{"compound": "O vacancy with 2 added F atoms near the amorphous HfO2/amorphous InGa3Zn2O8 interface", "system": "1.4 Å into the amorphous InGa3Zn2O8 from interface 1", "method": "hybrid DFT (HSE06)", "remark": "one site in one model; includes a wider rearrangement of the stack; a lower structure may be missing; not checked against measurements", "dissociation energy into 2 separate interstitial F atoms 5.4 Å into amorphous InGa3Zn2O8 (positive if bound), Fermi level at the valence band maximum of amorphous InGa3Zn2O8 [eV]": -5.55, "Eb (positive = bound) vs. 2 isolated interstitial F atoms 5.4 Å into a-InGa3Zn2O8, EF at midgap of a-InGa3Zn2O8 [eV]": 0.17, "energy gained by binding 2 separate interstitial F atoms from 5.4 Å into a-InGa3Zn2O8 (positive if bound), EF at the bottom of the a-InGa3Zn2O8 conduction band [eV]": 1.25}